We ran r2SCAN on r2SCAN+rVV10 geometries on a surface C atom (bonded to 3 H, and to Cl of the adsorbate; 0.9 Å below the adsorbate-free surface's top heavy atom) beside reacted Cl2 (split into CH3Cl (with CH3 from the slab, with no bond to the surface) and Cl (on Si)) on CH₃-functionalized a-SiO₂ with 4.1 Si-CH₃ sites per nm² (at a coverage of 0.69/nm²) (remark: one small patch, and a learned potential made the glass; other products may be lower) and found that its atoms-in-molecules (AIM) charge on C in the ground state is 0.04 e and its Bader atomic charge q(C) in the core-hole final state, hole charge counted is -0.89 e.